Computed values

Crystal & Symmetry & Method & Bi 6s orbital occupancy per atom & Bismuth 6s band centre (filled states only, Fermi level at zero) [eV] & Bi 6p orbital occupancy per atom & Bismuth 6p band centre (filled states only, Fermi level at zero) [eV] \\
\hline
Pd$_8$GeBi$_2$ & Immm & r2SCAN meta-GGA & 1.7 & -11.56 & 3.1 & -4.12 \\